Simulation summary

clean Ru(0001) single-crystal surface, ordered monolayer of the alcohol C4H10O (R-OH → RO* + ½ H2, R = butyl), areal density 4.54 nm⁻², 2-molecule supercell
functional: rev-vdW-DF2
remark: this kind of calculation missed its lab check; such changes were mostly too negative
ΔWF upon coating: -1.79 eV

bare α-Al2O3(0001), ordered monolayer of the phosphonic acid C11H25O4P (R-PO(OH)2 → RPO3H* + H*, R = 11-hydroxyundecyl, H* on a surface anion), 2.56 molecules per nm², 1 per cell
functional: optB88-vdW on rev-vdW-DF2 geometries
remark: this kind of calculation missed its lab check; such changes were mostly too negative; protons moved, so the layer isn't quite the equation's product; includes a rearrangement of the surface
Φ_coated − Φ_uncoated (step in E_vac at zero band bending): -0.77 eV

clean Cu(100) single-crystal surface, ordered monolayer of the amine C18H39N (R-NH2 → RNH2*, R = octadecyl), areal density 3.94 nm⁻², 1-molecule supercell
functional: rev-vdW-DF2
remark: this kind of calculation missed its lab check; such changes were mostly too negative
ΔWF upon coating: -2.40 eV

clean W(110) single-crystal surface, ordered monolayer of the phosphonic acid C12H11O3P (R-PO(OH)2 → RPO3H* + ½ H2, R = biphenyl-4-yl), areal density 3.54 nm⁻², 1-molecule supercell
functional: BEEF-vdW on rev-vdW-DF2 geometries
remark: this kind of calculation missed its lab check; such changes were mostly too negative
ΔWF upon coating: -2.10 eV

unmodified HfO2(-111) in the monoclinic phase, ordered monolayer of the amine C6H7N (R-NH2 → RNH2*, R = phenyl), areal density 4.58 nm⁻², 2-molecule supercell
functional: BEEF-vdW on rev-vdW-DF2 geometries
remark: this kind of calculation missed its lab check; such changes were mostly too negative; protons moved, so the layer isn't quite the equation's product
Φ_coated − Φ_uncoated (step in E_vac at zero band bending): -1.16 eV

unmodified TiN (100) surface, ordered monolayer of the phosphonic acid C10H6F17O3P (R-PO(OH)2 → RPO3* + H2, R = 1H,1H,2H,2H-perfluorodecyl), areal density 3.74 nm⁻², 2-molecule supercell
functional: rev-vdW-DF2
remark: this kind of calculation missed its lab check; such changes were mostly too negative
ΔWF upon coating: 2.72 eV

clean Mo(110) single-crystal surface, ordered monolayer of the phosphonic acid C4H11O3P (R-PO(OH)2 → RPO3H* + ½ H2, R = butyl), areal density 3.58 nm⁻², 1-molecule supercell
functional: BEEF-vdW on rev-vdW-DF2 geometries
remark: this kind of calculation missed its lab check; such changes were mostly too negative
ΔWF upon coating: -1.69 eV

clean Ag(111) single-crystal surface, ordered monolayer of the carboxylic acid C5H10O2 (R-COOH → RCOO* + ½ H2, R = butyl), areal density 5.56 nm⁻², 2-molecule supercell
functional: BEEF-vdW on rev-vdW-DF2 geometries
remark: this kind of calculation missed its lab check; such changes were mostly too negative
ΔWF upon coating: -0.06 eV

clean anatase TiO2(101) surface, ordered monolayer of the carboxylic acid C9H18O2 (R-COOH → RCOO* + H*, R = octyl, H* on a surface anion), areal density 3.45 nm⁻², 2-molecule supercell
functional: r2SCAN+rVV10 on rev-vdW-DF2 geometries
remark: this kind of calculation missed its lab check; such changes were mostly too negative; protons moved, so the layer isn't quite the equation's product
Φ_coated − Φ_uncoated (step in E_vac at zero band bending): -1.51 eV

unmodified WO3(001) in the monoclinic phase, ordered monolayer of the alcohol C18H38O (R-OH → RO* + H*, R = octadecyl, H* on a surface anion), areal density 3.69 nm⁻², 2-molecule supercell
functional: rev-vdW-DF2
remark: this kind of calculation missed its lab check; such changes were mostly too negative; protons moved, so the layer isn't quite the equation's product
Φ_coated − Φ_uncoated (step in E_vac at zero band bending): -1.80 eV

clean Au(111) single-crystal surface, ordered monolayer of the thiol C4H10S (R-SH → RS* + ½ H2, R = butyl), areal density 5.49 nm⁻², 2-molecule supercell
functional: r2SCAN+rVV10 on rev-vdW-DF2 geometries
remark: this kind of calculation missed its lab check; without the metal adatoms that real thiolates bind; such changes were mostly too negative; without the herringbone reconstruction
ΔWF upon coating: -1.00 eV